First-principles data

According to ωB97X-D3(BJ), gaseous S(NEt2)2⁺ (doublet, cation of: bis(diethylamido)sulfur) has a shortest center-to-ligand S-N distance of 1.598 Å, a longest S–N distance from the central atom to a ligand of 1.654 Å and an angle subtended at S by two N atoms of 108 deg.